Computed values

CaMg3Se4 (space group Pm-3m, No. 221)
functional: LDA
hole effective mass mh* harmonically averaged over directions: 0.312 m0
GH: 43.29 GPa
VRH-averaged elastic modulus E: 106.0 GPa
highest phonon frequency at q = 0 for the cell used in the calculation: 268.5 cm⁻¹
mixing energy relative to MgSe and CaSe in the Fm-3m structure: 40.49 meV atom⁻¹
Poisson's ratio (Hill): 0.225